Calculated properties

compound	symmetry	system	experiment	functional	work function [eV]
Ti5Ge(100) surface	Cmmm	-	-	r²SCAN	3.77
Pd6CuGa2(301) surface	P42/mnm	-	-	r²SCAN	4.83
C40 niobium disilicide(11-22) surface	-	-	NbSi2 (P6222): work function = 4.2 eV	r²SCAN	4.49
Zr3Pd4(3-2-12) surface	R-3	-	-	r²SCAN	4.03
tetragonal strontium disilicide(213) surface	-	-	-	r²SCAN	3.01
MoGa2(131) surface	Cmcm	-	-	r²SCAN	4.42
PrFe2GeC	Cmcm	(112) surface	-	r²SCAN	3.72
Ba4ZnO(010) surface	Cmcm	-	-	r²SCAN	2.34